At the r2SCAN+rVV10 level, a single Al atom adsorbed on monolayer WS2 (remark: this method missed its lab check on barriers) shows a hopping diffusion barrier in the easiest direction of 0.163 eV.
According to GGA-PBEsol, a single Ag adatom on Ru(0001) with both in-plane lattice constants reduced by 3% (remark: not checked against measurements) has a hopping diffusion barrier in the easiest direction of 0.066 eV.
According to GGA-PBEsol, Na_1 on Ir(100) (remark: the same calculation in r2SCAN+rVV10 missed its lab check on barriers) has a hopping diffusion barrier in the easiest direction of 0.136 eV.
At the r2SCAN+rVV10 in VASP level, a single Au adatom on monolayer MoS2 under 3% of biaxial tension (remark: this method missed its lab check on barriers) shows a hopping diffusion barrier in the easiest direction of 0.057 eV.
According to rev-vdW-DF2, a single Pb atom adsorbed on clean TiN(111) with Ti as the outermost layer (remark: the same calculation in r2SCAN+rVV10 missed its lab check on barriers; the search for paths was incomplete; a saddle lies slightly off the traced path; the program warned about an electronic state) has a hopping diffusion barrier in the easiest direction of 0.079 eV.
According to GGA-PBEsol, Cu/Ag(111) (single adatom, 3% biaxial tensile strain) (remark: not checked against measurements) has a hopping diffusion barrier in the easiest direction of 0.088 eV.
At the GGA-PBEsol level, a single Al adatom on Rh(111) (remark: the same calculation in r2SCAN+rVV10 missed its lab check on barriers) shows a hopping diffusion barrier in the easiest direction of 0.205 eV.
At the r2SCAN+rVV10 level, an isolated Ti adatom on the bare InAs(110) surface (remark: this method missed its lab check on barriers; the adatom is metastable, as it's lower once it enters or rearranges the surface; it may sink or react before it hops; it lies within the top layers, so is no ordinary adatom; functionals disagree on its spin) shows a hopping diffusion barrier in the easiest direction of 1.478 eV.
At the GGA-PBEsol level, an adsorbed Os monomer on the clean (0001) surface of beta-Si3N4 (remark: the same calculation in r2SCAN+rVV10 missed its lab check on barriers; the surface is metastable, as it has a lower form) shows a hopping diffusion barrier in the easiest direction of 3.244 eV.
At the rev-vdW-DF2 level, a single Ta atom adsorbed on monolayer MoSe2 (remark: the same calculation in r2SCAN+rVV10 missed its lab check on barriers; a closer site of lower spin may have been missed; the adatom is metastable, as it's lower once it enters or rearranges the surface; it may sink or react before it hops) shows a hopping diffusion barrier in the easiest direction of 0.719 eV.
At the HSE06//r2SCAN+rVV10 level, an adsorbed Rh monomer on clean HfO2(-111) (monoclinic phase) (remark: the same calculation in r2SCAN+rVV10 missed its lab check on barriers; the adatom is metastable, as it's lower once it enters or rearranges the surface; it may sink or react before it hops) shows a hopping diffusion barrier in the easiest direction of 0.560 eV and a hopping diffusion barrier in the second easiest direction of 0.827 eV.
According to r2SCAN+rVV10, Ir/Pt(111) (single adatom, 1.5% biaxial tensile strain) (remark: not checked against measurements; functionals disagree on its spin; the slab's magnetism may be an artefact) has a hopping diffusion barrier in the easiest direction of 0.526 eV.
At the RPBE level, Cr_1 on Ta(100) (remark: the same calculation in r2SCAN+rVV10 missed its lab check on barriers; functionals disagree on its spin) shows a hopping diffusion barrier in the easiest direction of 0.968 eV.
According to r2SCAN+rVV10, C_1 on Pd(100) (remark: this method missed its lab check on barriers; the saddle lies beneath the surface; the slab's magnetism may be an artefact) has a hopping diffusion barrier in the easiest direction of 1.130 eV.
According to RPBE, Ag/Mo(110) (single adatom, 3% biaxial tensile strain) (remark: not checked against measurements) has a hopping diffusion barrier in the easiest direction of 0.141 eV.
According to r2SCAN+rVV10, a single C adatom on 1L h-BN (remark: this method missed its lab check on barriers; the adatom is metastable, as it's lower once it enters or rearranges the surface; assumes that the spin changes freely along the path) has a hopping diffusion barrier in the easiest direction of 0.715 eV.